amorphous Ge0.7Si0.3O2 on 4H-SiC / r2SCAN with hybrid band edges (remark: a learned potential made the glass; this method failed a lab check: barrier for electrons) / conduction band discontinuity (Ge$_{0.7}$Si$_{0.3}$O$_{2}$ relative to 4H-SiC): 0.499 eV
Si(001)–Sc$_{3}$Si$_{5}$ interface, with segregated Ge / r2SCAN with HSE06 band edges (remark: this method failed its lab check) / Schottky barrier to the conduction band: 0.05 eV / Schottky barrier to the valence band: 1.07 eV
AlGaAs$_{2}$(001)–YIn interface / r2SCAN with HSE06 band edges (remark: this method failed its lab check) / Schottky barrier to the conduction band: 0.47 eV / Schottky barrier to the valence band: 1.27 eV
InBi on AlN(0001) / r2SCAN with HSE06 band edges (remark: this method failed its lab check) / Schottky barrier to the conduction band: 1.86 eV / Schottky barrier to the valence band: 3.75 eV
ZnS(110)–La interface / r2SCAN with HSE06 band edges (remark: this method failed a lab check: a barrier's change between two contacts on one III–V crystal; this method failed a lab check: a barrier's change between two nitrides or other such compounds on Si or Ge) / Schottky barrier to the conduction band: 0.83 eV / Schottky barrier to the valence band: 2.53 eV
Ge(111)–TaB interface / r2SCAN with HSE06 band edges (remark: this method failed its lab check) / Schottky barrier to the conduction band: 0.73 eV / Schottky barrier to the valence band: -0.08 eV
AlN(10-10)–Ti$_{2}$In$_{5}$ interface / r2SCAN with HSE06 band edges (remark: this method failed its lab check) / Schottky barrier to the conduction band: 2.30 eV / Schottky barrier to the valence band: 3.31 eV
β-Ga$_{2}$O$_{3}$(100)–CoSi interface / r2SCAN with HSE06 band edges (remark: this method failed its lab check) / Schottky barrier to the conduction band: -0.02 eV / Schottky barrier to the valence band: 4.20 eV